Calculated properties

compound; space group; case; expt.; method; remark; result
aluminum thiophosphate; #112; +2% biaxial strain in the (001) plane; -; PBE+D3(BJ); -; lowest q = 0 optical phonon frequency ν_opt (minus sign if imaginary) 70.72 cm-1
Y2AuO4 (yttrium gold oxide); #139; -; -; WC; -; compression modulus 150 GPa
Al3GaSb4 (aluminum gallium antimonide); #215; -2% biaxial strain in the (001) plane; -; DFT (PBE); -; "total energy per atom referenced to zero strain 6.322 meV atom⁻¹; mean in-plane stress σ∥ (positive = tensile) -1.710 GPa"
MoS2; -; sheet; -; rSCAN; -; electron work function 6.07 eV
SnGeSi2O8; #35; -3% biaxial strain in the (001) plane; -; r2SCAN meta-GGA; -; conduction-band effective mass 0.35 mₑ
SnGe2O6; C222; -; -; SCAN; -; calculated lowest direct bandgap 3.029 eV
ZrPtS4 (zirconium platinum sulfide); #10; -4.5% biaxial strain in the (100) plane; -; PBE+D3(BJ); doubtful: the gap is so narrow that the bands may be inverted; conduction-band effective mass 0.63 mₑ
6H-zinc sulfide; -; -; a = 3.82, c = 18.71 Å (6H), density = 4.099 g/cm³ (6H); DFT (PBE); -; "lattice parameter a 3.845 Å; c-axis lattice parameter 18.86 Å; crystal density 4.019 g/cc; mean nearest-neighbor separation 2.355 Å; shortest center-to-vertex distance in the Zn coordination polyhedron 2.355 Å; longest Zn–X distance (X = first-shell neighbor) 2.360 Å"
InGaS2 (indium gallium sulfide); #187; -; -; PBE+D3(BJ); -; volume 23.8 Å3/atom
K2Zn3N2Te; P6/mmm; at 1.5 GPa; -; BLYP; -; volume 25.5 Å3/atom
Sr2HfZrO6 (strontium hafnium zirconium oxide); #83; -; -; DFT (PBE); -; "crystal density 6.372 g/cc; mean nearest-neighbor separation 2.200 Å; lattice parameter a 5.802 Å; c-axis lattice parameter 4.187 Å; average nearest-neighbor distance at the 6-coordinate Zr site 2.102 Å"
SiNi3; #221; -; -; SevenNet-l3i5 (machine-learned potential); -; volume 10.7 Å3/atom
W-Cu compound WCu; #123; -2% biaxial strain in the (001) plane; -; DFT (PBE); doubtful; "total energy per atom referenced to zero strain 10.44 meV atom⁻¹; mean in-plane stress σ∥ (positive = tensile) -5.912 GPa"
antifluorite magnesium plumbide; -; +1.5% uniaxial strain along [001]; -; EAM (force field); -; lowest q = 0 optical phonon frequency ν_opt (minus sign if imaginary) 154.8 cm-1
Sn3MgO4; R3m; -; -; rev-vdW-DF2; -; hole eff. mass (directional harmonic avg.) 0.579 mₑ
Fe-Co-Pd compound Fe5Co4Pd; #123; +1% biaxial strain in the (001) plane; -; DFT (PBE); doubtful: the k-mesh, or the interpolation on it, may be too coarse; "DOS within ~0.2 eV of EF 0.743 states/eV per atom; spin polarisation in the vicinity of the Fermi level -59.84 %"
CoNiGe2Si2; #166; -; -; PW91; -; DOS within ~0.2 eV of EF 0.253 states/eV per atom
Ga8P3As5; P2; -2.25% uniaxial strain along [100]; -; CHGNet 0.3.0 (machine-learned potential); -; "total energy per atom referenced to zero strain 1.121 meV atom⁻¹; σ_uniaxial (tensile > 0) -0.715 GPa"
LiNbO3-type magnesium metasilicate; -; +2.4% biaxial strain in the (0001) plane; -; WC; -; hole eff. mass (directional harmonic avg.) 1.825 mₑ
TaNb3C4 (tantalum niobium carbide); #65; +2% biaxial strain in the (001) plane; -; DFT (PBE); -; volume 11.6 Å3/atom
Mg2Zn4SSe5; #156; -0.8% biaxial strain in the (0001) plane; -; MACE-MPA-0+D3(BJ) (machine-learned potential); -; volume 23.1 Å3/atom
GaAl3N4 (gallium aluminum nitride); #215; -0.8% biaxial strain in the (001) plane; -; DFT (PBEsol); -; "crystal density 4.041 g/cc; mean nearest-neighbor separation 1.897 Å; shortest center-to-vertex distance in the Al coordination polyhedron 1.890 Å; longest Al–X distance (X = first-shell neighbor) 1.891 Å; strain along the (001) plane normal 0.862 %"
WMoS3Se; #156; -3.6% uniaxial strain along [0001]; -; PBE+D3(BJ); -; volume 17.3 Å3/atom
TaPI; P-6m2; P-6m2 order with 35% unlike pairs; -; r2SCAN+D3(BJ); -; "DOS within ~0.4 eV of EF 0.543 states/eV per atom; relative energy taking the P-6m2 atomic ordering with 30% unlike-species pairs as zero -102.2 meV atom⁻¹"
Ge3Si; #115; -; -; PET-MAD-S 1.6 (machine-learned potential); -; "VRH shear modulus G 42.00 GPa; VRH-averaged elastic modulus E 105.2 GPa; C11 133.6 GPa; C12 28.98 GPa; C13 49.84 GPa; C33 111.0 GPa"
Hf3NbC2N2; #8; -; -; PET-MAD-S 1.6 (machine-learned potential); -; lowest q = 0 optical phonon frequency ν_opt (minus sign if imaginary) 118.0 cm-1
HfZrVN3; P-3m1; P-3m1 order with 33% unlike pairs; -; MS2; doubtful: it includes the strain energy of another functional's geometry; formation energy per atom -1.56 eV atom⁻¹
AlBN2; P-6m2; -; -; r2SCAN+rVV10; -; calculated lowest direct bandgap 2.902 eV
SiGe; R-3m; -1% biaxial strain in the (0001) plane; -; GFN1-xTB (tight binding); -; "total energy per atom referenced to zero strain 2.393 meV atom⁻¹; mean in-plane stress σ∥ (positive = tensile) -1.614 GPa"
Ir5Ge2Si3; #123; -; -; DFT (PBEsol); -; formation energy per atom -0.27 eV atom⁻¹
Nb4CP3; Pmmm; -; -; DFT (PBEsol); -; volume 14.8 Å3/atom
AgAlCl2Br2; #8; -; -; PBEsol+D3(BJ); doubtful: it includes the strain energy of another functional's geometry; formation energy per atom -1.11 eV atom⁻¹